r²SCAN+rVV10 run on Mo(110) surface with a 1/2 ML (2×1) oxygen overlayer in threefold sites, O atom (in ClMoO2; bonded to Mo, and to 2 Mo of the surface) of the adsorbed product of the step MoO2Cl2 → MoO2Cl* + Cl*, coverage 0.89 × 10¹⁴ cm⁻² (remark: the product may have lower forms) finished: oxygen–molybdenum bond length = 1.87 Å, minimum adsorbate–substrate bond length d(O–Mo) = 2.12 Å, maximum bond length r_max(O–Mo_surf) = 2.27 Å, vertical distance above the highest heavy atom of the adsorbate-free surface = 0.6 Å
r²SCAN+rVV10 run on Ge(100)-(2×1) with one OH and one H coadsorbed on each dimer in a non-alternating arrangement along the row, O atom (bonded to Mo; accepting an H bond from O; one of 2 alike) of intact adsorbed MoO2Cl2, coverage 0.78 × 10¹⁴ cm⁻² finished: oxygen–molybdenum bond length = 1.70 Å, H-bond distance as acceptor, measured to the H on the donor O = 1.95 Å, vertical distance above the highest heavy atom of the adsorbate-free surface = 1.3 Å